## ZrNb2C3 (zirconium niobium carbide) (Immm), (010) surface, 4.5 Å thick layer
PBEsol results
electron work function: 3.27 eV

## Ta3Mn (P4/mmm), (110) surface, 4.4 Å film
HISS+SOC results
electron work function: 4.69 eV

## Y3PdZn3Ge2 (yttrium palladium zinc germanide) (P-62m), (10-10) surface, 5.9 Å thick layer
r2SCAN results
electron work function: 3.12 eV

## Sc-Ru-Co compound Sc3Ru2Co (Cmmm), (010) surface, 19.9 Å thick layer
LDA results
electron work function: 4.46 eV